formula & symmetry & method & remark & cell volume per atom [Å^3/atom] \\
\hline
AsGa$_4$P$_3$ & Amm2, no. 38 & DFT-PBEsol & - & 20.7 \\
AlGaTeSe & P3m1 & PBE+D4 & - & 27.3 \\
hexagonal lanthanum trichloride & - & PET-OMat-S+D3(BJ) (machine-learned potential) & - & 26.1 \\
BaPPd$_2$Sb & P4mm, no. 99 & PET-OMat-S (machine-learned potential) & doubtful: it relaxed to a cell whose proportions differ from the given one's by over 8% & 23.9 \\
Hf4CN & Cmmm & DFT-PBE & - & 15.9 \\
wurtzite GeSi & - & PET-OMat-S (machine-learned potential) & - & 21.9 \\
Si2CGe & R3m & SevenNet-l3i5 (machine-learned potential) & doubtful: it relaxed to a cell whose proportions differ from the given one's by over 8% & 15.1 \\
triclinic copper(II) metavanadate & - & DFT (LDA) & - & 10.2 \\